DFT results

Within r2SCAN, an O atom (bonded to 3 In and 1 Ga; 3.61 Å from the defect) at an O vacancy with one H 2.5 Å away (charge -1; as H on metal; the missing O was bonded to 4 In; the metals nearest to the vacant site are In at 1.9 Å, In at 2.0 Å, In at 2.5 Å, In at 2.7 Å and Ga at 3.6 Å) in amorphous InGaZnO4 of low density (5.53 g/cm³) (remark: such values missed their lab check; a learned potential made the glass; metals trap two of the electrons, and in HSE06 such forms are almost never as stable as charge +1; includes a lasting rearrangement of the glass) is found to have an electric quadrupole coupling constant C_Q of the O-17 nucleus of 2.96 MHz and a quadrupolar asymmetry parameter ηQ of 0.26.